r2SCAN run on Y2FeSi2 (C2/m) finished: electron occupation of the 4d subshell per yttrium atom = 2.2, mean energy of the filled yttrium 4d states measured from the Fermi level = -2.31 eV, electron occupation of the 3d subshell per iron atom = 6.8, mean energy of the filled iron 3d states measured from the Fermi level = -2.47 eV, electron occupation of the 3p subshell per silicon atom = 3.1, mean energy of the filled silicon 3p states measured from the Fermi level = -2.84 eV